HfMnSb₂O₈ in Cmmm, temperature: 600 K / r2SCAN+U / median heat-carrier MFP: 28 nm / median velocity of the phonons responsible for heat conduction: 3.3 km s⁻¹ / median phonon scattering time for heat-carrying modes: 8.6 ps